Calculated properties

PBE0-D3(BJ) run on gas-phase reaction [BeCl2]2 → 2 BeCl2 (remark: not checked against measurements) finished: 298 K dissociation enthalpy = 113.7 kJ mol⁻¹, reaction entropy at a temperature of 298 K and a pressure of 1 bar = 141 J/(mol K)
ωB97M-V//PBE0-D3(BJ) run on the gas-phase reaction [Al(SH)3]2 → 2 Al(SH)3 (remark: not checked against measurements) finished: 298 K dissociation enthalpy = 139.1 kJ mol⁻¹, Gibbs free energy change of the reaction at 298 K and 1 bar = 85 kJ mol⁻¹, Gibbs free energy change of the reaction at 500 K and 1 bar = 46 kJ mol⁻¹, Gibbs free energy change of the reaction at 700 K and 1 bar = 8 kJ mol⁻¹
PBE0-D3(BJ) run on the gas-phase reaction [HfEt4]2 → 2 HfEt4 (remark: not checked against measurements) finished: 298 K dissociation enthalpy = 51.9 kJ mol⁻¹, reaction entropy at a temperature of 298 K and a pressure of 1 bar = 282 J/(mol K)
ωB97M-V//PBE0-D3(BJ) run on gas-phase reaction [In(vinyl)3]2 → 2 In(vinyl)3 (remark: not checked against measurements) finished: 298 K dissociation enthalpy = 83.4 kJ mol⁻¹, Gibbs free energy change of the reaction at 298 K and 1 bar = 27 kJ mol⁻¹, Gibbs free energy change of the reaction at 500 K and 1 bar = -11 kJ mol⁻¹, Gibbs free energy change of the reaction at 700 K and 1 bar = -49 kJ mol⁻¹